compound	symmetry	functional	mean atomic volume [Å^3/atom]
MgAg<sub>2</sub>SiSe<sub>2</sub>S<sub>2</sub>	Pc, No. 7	PET-OMAD-S (machine-learned potential)	22.6